First-principles data

a-Al2O3 (7.2 F/nm²), surface O atom (bonded to 3 Al, and to Zr of the adsorbate; 1.7 Å below the adsorbate-free surface's top heavy atom) beside intact adsorbed ZrCl4, adsorbed at a surface density of 0.90 × 10¹⁴ per cm² by r2SCAN+rVV10 (remark: one small patch, and a learned potential made the glass; the surface is metastable, as it has a lower form; a bond of the surface opens) -> length of the shortest oxygen–aluminum bond 1.90 Å, largest bonded O–Al distance 1.97 Å, O–Zr bond length to the adsorbate 2.50 Å